C54 TiSi2 (space group Fddd, #70) (temperature: 1600) was studied in PET-MAD, by classical dynamics, where its mean linear thermal expansion from 300 K to 1600 K in dynamics under a universal potential equals 15.3 10⁻⁶/K.

Within DFT (r2SCAN), ZnSn2As3 (space group Cc, #9) is found to have a calculated band gap of 0.00 eV.

P_i in wurtzite InSb was studied in r2SCAN+rVV10, against HSE06's band edges, where its defect's donor level, below the conduction-band bottom equals 0.09 eV and its defect's deepest level, from the nearer band edge equals 0.09 eV.

the (100) Mn2Fe5Al surface (space group P4/mmm, #123) was studied in DFT (r2SCAN), where its surface energy equals 2.27 J/m².